Computed values

We ran WC on a neutral Cs-site vacancy in CsRbH2 (R-3m) (28-atom cell, from the pure elements) (remark: doubtful: it includes the strain energy of another functional's geometry) and found that its defect formation energy is 2.63 eV.